- AlGeTaO6 in Pbcn, (111) surface: r2SCAN surface energy per unit area 1.4 J/m2
- Mg3 Se5 Sr2 (001) in C2/m: r2SCAN+rVV10 surface energy per unit area 0.7 J/m2
- Hf12 N13 (111) in P1̄: r2SCAN surface energy per unit area 2.0 J/m2
- As1 Hf2 Rh7 Sb6 Ta4 (1̄11) in P1: r2SCAN (remark: may be polar) surface energy per unit area 1.8 J/m2
- MgGa2SiN4 in Pmn21, (120) surface: r2SCAN surface energy per unit area 1.9 J/m2
- Sr2MgSe3 in Cmc21, (001) surface: r2SCAN+rVV10 surface energy per unit area 0.5 J/m2
- Al2 Fe4 Ti1 W1 (0001) in R3m: r2SCAN surface energy per unit area 2.4 J/m2
- RbNaGe2O5 in P21, (001) surface: r2SCAN surface energy per unit area 0.3 J/m2
- NaSr3O3F in I-43m, (100) surface, another cut: PBEsol surface energy per unit area 0.5 J/m2
- Gd2 Mn2 O7 (110) in Ima2: r2SCAN (remark: may be polar) surface energy per unit area 1.2 J/m2
- Al1 Co1 O5 Sr2 (101) in Ima2: r2SCAN (remark: may be polar) surface energy per unit area 1.2 J/m2
- Sc15VFeRu8Pt7 in R3m, (11-20) surface: r2SCAN surface energy per unit area 1.9 J/m2
- Be3 Cd1 Se4 (101) in P2₁: r2SCAN+rVV10 surface energy per unit area 0.6 J/m2
- Al5Sb3Te3 in I212121, (210) surface: r2SCAN+rVV10 surface energy per unit area 0.6 J/m2
- Ba1 La2 O4 (011̄8) in R3̄m: r2SCAN+U surface energy per unit area 0.8 J/m2
- Bi2 O4 Pd1 (110) in P4/ncc: r2SCAN surface energy per unit area 0.6 J/m2